Computed values

[r²SCAN with HSE06 band edges] ZnGaON [Pca21, no. 29], silicon replacing gallium (Si_Ga), assuming phase equilibrium with the bulk decomposition products (remark: further charges may be stable): formation energy with the Fermi level at midgap = -0.39 eV
[r²SCAN+rVV10 with HSE06 band edges] smirnite (Bi2O2(TeO3)), nitrogen replacing oxygen (N_O), defect on 8d at 0.43, 0.14, 0.21, under the growth conditions where it forms most easily: formation energy with the Fermi level at midgap = 3.08 eV
[r²SCAN with HSE06 band edges] Y2O2Te [I4/mmm, no. 139], tellurium self-interstitial (Te_i), at the allowed chemical potentials that minimize its formation energy (remark: further charges may be stable): formation energy with the Fermi level at midgap = 1.91 eV
[r²SCAN with HSE06 band edges] GeSiO4 [P3121, no. 152], aluminum replacing silicon (Al_Si), at the allowed chemical potentials that minimize its formation energy (remark: further charges may be stable): formation energy with the Fermi level at midgap = 0.99 eV
[r²SCAN+rVV10 with HSE06 band edges] kesterite Ag2ZnSnTe4, zinc-on-silver antisite defect (Zn_Ag), Wyckoff 2a (0, 0, 0), at the chemical potential limit that most favors the defect: formation energy with the Fermi level at midgap = 0.48 eV
[r²SCAN with HSE06 band edges] LaZnPO [P4/nmm], La on Zn's site, in the growth that favours it most (remark: further charges may be stable): formation energy with the Fermi level at midgap = 2.58 eV
[r²SCAN+rVV10 with HSE06 band edges] RbSb2 [C2/m], Sb vacancy, site 4i at 0.43 0 0.18, in the growth that favours it most: formation energy with the Fermi level at midgap = 0.60 eV
[r²SCAN with HSE06 band edges] Ho2Si4CN6 [P21/c, no. 14], carbon-on-nitrogen antisite defect (C_N), Wyck. 4e, frac. coords 0.46 0.71 0.99, defect's lowest-energy growth limit: formation energy with the Fermi level at midgap = 1.58 eV
[r²SCAN with HSE06 band edges] CaB4S7 [Pmn21, no. 31], silicon replacing boron (Si_B), 4b site (0.12, 0.67, 0.37), under growth conditions most favorable to the defect: formation energy with the Fermi level at midgap = 1.54 eV
[r²SCAN with HSE06 band edges] AlAsO4 [P3121, no. 152], silicon replacing arsenic (Si_As), at the allowed chemical potentials that minimize its formation energy (remark: further charges may be stable): formation energy with the Fermi level at midgap = 1.27 eV
[r²SCAN+rVV10 with HSE06 band edges] Ge3As2Se6 [R-3m], Se vacancy, site 6c at 0 0 0.19, in the growth that favours it most (remark: further charges may be stable): formation energy with the Fermi level at midgap = 0.39 eV
[r²SCAN with HSE06 band edges] RbTmP4O12 [P21/c, no. 14], nitrogen replacing oxygen (N_O), Wyck. 4e, frac. coords 0.27 0.05 0.6, defect's lowest-energy growth limit (remark: further charges may be stable): formation energy with the Fermi level at midgap = 1.07 eV
[r²SCAN with HSE06 band edges] beta-Li3BN2, hydrogen at an interstitial site (H_i), at the allowed chemical potentials that minimize its formation energy: formation energy with the Fermi level at midgap = 1.65 eV
[r²SCAN+rVV10 with HSE06 band edges] Cd4ZnSe5 [R3m, no. 160], cadmium-on-zinc antisite defect (Cd_Zn), at the allowed chemical potentials that minimize its formation energy (remark: Its formation energy is below zero at every Fermi level, so either the crystal takes up this defect in bulk, or a competing phase that would limit it isn't listed): formation energy with the Fermi level at midgap = -0.24 eV
[r²SCAN with HSE06 band edges] AgIr(SO4)2 [C2/m, no. 12], iridium-on-silver antisite defect (Ir_Ag), at the allowed chemical potentials that minimize its formation energy (remark: further charges may be stable): formation energy with the Fermi level at midgap = 4.25 eV
[r²SCAN with HSE06 band edges] LaCuSe2 [P21/c, no. 14], zirconium replacing lanthanum (Zr_La), at the allowed chemical potentials that minimize its formation energy (remark: further charges may be stable): formation energy with the Fermi level at midgap = 1.23 eV
[r²SCAN+rVV10 with HSE06 band edges] Bi2WO4(TeO3)2 [C2/c, no. 15], tellurium-on-bismuth antisite defect (Te_Bi), at the allowed chemical potentials that minimize its formation energy: formation energy with the Fermi level at midgap = 0.33 eV
[r²SCAN with HSE06 band edges] BeP2 [C2/c, no. 15], germanium replacing phosphorus (Ge_P), Wyck. 4e, frac. coords 0 0.56 0.25, defect's lowest-energy growth limit: formation energy with the Fermi level at midgap = 1.05 eV
[r²SCAN+rVV10 with HSE06 band edges] Na14Mg2Te9 [P-3], Al on Mg's site, in the growth that favours it most (remark: further charges may be stable): formation energy with the Fermi level at midgap = 0.17 eV
[r²SCAN with HSE06 band edges] Mg2OSe [Pmmn], interstitial Mg, in the growth that favours it most: formation energy with the Fermi level at midgap = 2.46 eV
[r²SCAN+rVV10 with HSE06 band edges] MgZnSe2 [P-4m2, no. 115], lithium replacing magnesium (Li_Mg), at the allowed chemical potentials that minimize its formation energy: formation energy with the Fermi level at midgap = 0.13 eV
[r²SCAN+rVV10 with HSE06 band edges] CdSbP [C2], O on P's site, in the growth that favours it most: formation energy with the Fermi level at midgap = 1.85 eV
[r²SCAN+rVV10 with HSE06 band edges] BaAgSb [P63/mmc], Sb vacancy, in the growth that favours it most: formation energy with the Fermi level at midgap = 1.63 eV
[r²SCAN with HSE06 band edges] thoreaulite (SnTa2O6), nitrogen replacing oxygen (N_O), Wyckoff position 8f (0.22, 0.06, 0.35), at the chemical potential limit most favorable to the defect (remark: further charges may be stable): formation energy with the Fermi level at midgap = 1.42 eV
[r²SCAN with HSE06 band edges] Y2Mo3O12 [P-421m, no. 113], zirconium replacing yttrium (Zr_Y), at the allowed chemical potentials that minimize its formation energy (remark: further charges may be stable): formation energy with the Fermi level at midgap = -0.13 eV
[r²SCAN with HSE06 band edges] antifluorite Mg2Ge, copper replacing magnesium (Cu_Mg), at the allowed chemical potentials that minimize its formation energy: formation energy with the Fermi level at midgap = 0.88 eV
[r²SCAN with HSE06 band edges] brannerite-type ZnV2O6 [C2/m], V vacancy, in the growth that favours it most (remark: further charges may be stable): formation energy with the Fermi level at midgap = 5.15 eV
[r²SCAN+rVV10 with HSE06 band edges] K5AuP2 [P63/mmc, no. 194], erbium replacing gold (Er_Au), at the allowed chemical potentials that minimize its formation energy: formation energy with the Fermi level at midgap = 3.05 eV
[r²SCAN+rVV10 with HSE06 band edges] YScSe3 [C2/m, no. 12], nitrogen replacing selenium (N_Se), Wyckoff position 8j (0.24, 0.16, 0.25), chemical potential limit giving the lowest defect formation energy: formation energy with the Fermi level at midgap = 1.60 eV
[r²SCAN+rVV10 with HSE06 band edges] orthorhombic Sb2Se3 [Pnma, no. 62], tellurium replacing antimony (Te_Sb), 4c site (0.03, 0.25, 0.17), most favorable growth conditions for this defect (remark: further charges may be stable): formation energy with the Fermi level at midgap = 0.38 eV
[r²SCAN with HSE06 band edges] Sc2In4O9 [P-3c1], Tb on In's site, site 4d at 1/3 2/3 0.31, in the growth that favours it most: formation energy with the Fermi level at midgap = 0.18 eV
[r²SCAN with HSE06 band edges] hexagonal delafossite CuScO2, missing oxygen atom (v_O), at the allowed chemical potentials that minimize its formation energy (remark: further charges may be stable): formation energy with the Fermi level at midgap = 4.04 eV